a-InGaZnO$_{4}$ obtained at a quenching rate of 270 K ps⁻¹, Ga atom (neighbours O at 1.84, 1.86, 2.09 and 2.16 Å; H at 1.66 Å; nearest metal In at 3.03 Å; 1.66 Å from the defect) at an O vacancy holding one H (charge +1; as H on metal; the missing O was bonded to 2 In and 1 Ga; nearest metals Ga at 1.9 Å, In at 2.3 Å, In at 2.6 Å, Zn at 2.8 Å and In at 3.1 Å); LAK ΔSCF on r2SCAN geometries (remark: not checked against measurements; a learned potential made the glass; without the cell's charged background, about 0.2 eV higher per unit of positive charge); core-level Ga 2p binding-energy shift (relative to its element's mean in the defect-free film) 0.57 eV